1. thallium gallium disulfide (TlGaS2), isolated sheet, on the lattice of TlGaSe2: PBEsol+D3(BJ) (remark: doubtful) electron affinity χ 5.15 eV
2. BeSiCS, sheet: RPBE+D3+SOC (remark: doubtful) electron affinity χ 4.35 eV
3. WMoSSe3, sheet: DFT (PBEsol) (remark: doubtful) electron affinity χ 3.65 eV
4. PtZrSnSe6, sheet: DFT (PBEsol) electron affinity χ 4.99 eV
5. InSbSTe2, sheet: DFT-LDA (remark: doubtful) electron affinity χ 5.45 eV
6. lead(II) oxide (PbO), isolated sheet, -3% uniaxial strain in its plane, at right angles to a shortest lattice vector: DFT (PBE) electron affinity χ 2.00 eV
7. SbInSe2Te, isolated sheet, +2% biaxial strain in its plane: HSE06@PBE electron affinity χ 4.94 eV
8. SnGeS2Se2, isolated sheet: r2SCAN meta-GGA electron affinity χ 5.61 eV
9. bismuth tellurochloride (BiTeCl), isolated sheet, +0.8% uniaxial strain along a shortest lattice vector: DFT (PBE) (remark: doubtful) electron affinity χ 4.00 eV
10. SbAsN2, sheet, +1.5% biaxial strain in its plane: LAK electron affinity χ 2.79 eV
11. PdPtS4, isolated sheet, -1.5% biaxial strain in its plane: r2SCAN meta-GGA electron affinity χ 5.17 eV
12. NbIrS4, isolated sheet, on the lattice of TaNbS4: revPBE electron affinity χ 4.77 eV
13. Mo2Se3Te, isolated sheet: HSE06@PBE (remark: doubtful) electron affinity χ 3.24 eV
14. InAgI2, isolated sheet: DFT (PBE) electron affinity χ 3.47 eV
15. nickel chloride (NiCl2), isolated sheet: DFT (PBEsol) electron affinity χ 5.39 eV
16. PTeSbSe2, isolated sheet, on the lattice of PTeAsSe2: r2SCAN meta-GGA (remark: doubtful) electron affinity χ 4.23 eV